In3GaSbP3 (R3m, rhombohedral), -1.5% biaxial strain in the (0001) plane by GGA-PBE => volume 27 Å³/atom